Computed values

Formula & Symmetry & Case & Functional & Remark & Resonant phonon-scattering frequency [THz] \\
\hline
cubic BAs & No. 216 & titanium dopant on a boron site ($\mathrm{Ti_{B}}$), neutral charge state, 1 unpaired electron, off-site Ti, resembling a vacancy–interstitial pair & HSE06 (partly with r²SCAN force constants) + T-matrix & not checked against measurements; leaves out scattering by the defect's spin or reorientation; rough, as its electronic state depends on the k-points & 2.6 \\
3C-SiC & No. 216 & tellurium dopant on a carbon site ($\mathrm{Te_{C}}$), defect charge +1, spin magnetic moment 1 μ$_{B}$ & PBEsol (partly with r²SCAN force constants) + T-matrix & not checked against measurements; the defect's scattering is probably a little low; a weak resonance can come from the cell's size; leaves out scattering by the defect's spin or reorientation & 3.7 \\
wurtzite AlN & - & silicon interstitial ($\mathrm{Si_{i}}$), in the q = +2 charge state & HSE06 (partly with r²SCAN force constants) + T-matrix & not checked against measurements; the defect's scattering is probably a little low; a weak resonance can come from the cell's size; rough, as a distortion around the defect is nearly unstable & 2.1 \\
diamond cubic Si & - & iridium on a lattice site ($\mathrm{Ir_{Si}}$), zero net charge, N↑ − N↓ = 1 & HSE06 (partly with r²SCAN force constants) + T-matrix & not checked against measurements; leaves out scattering by the defect's spin or reorientation; rough, as its electronic state depends on the k-points & 1.7 \\
B3 AlAs & - & copper interstitial ($\mathrm{Cu_{i}}$), in the q = +1 charge state & r²SCAN + T-matrix & not checked against measurements; the defect's scattering is probably a little low; a weak resonance can come from the cell's size & 1.7 \\
wurtzite ZnO & P63mc & Cd on Zn's site, neutral & HSE06 (partly with r²SCAN force constants) + T-matrix & not checked against measurements & 2.3 \\
cubic C & No. 227 & vanadium on a lattice site, defect charge -1, spin magnetic moment 2 μ$_{B}$ & PBEsol (partly with r²SCAN force constants) + T-matrix & not checked against measurements; leaves out scattering by the defect's spin or reorientation; from a small supercell, whose images affect the defect strongly & 6.5 \\
diamond-cubic Ge & - & silicon interstitial ($\mathrm{Si_{i}}$), in the q = +2 charge state & r²SCAN + T-matrix & not checked against measurements & 3.7 \\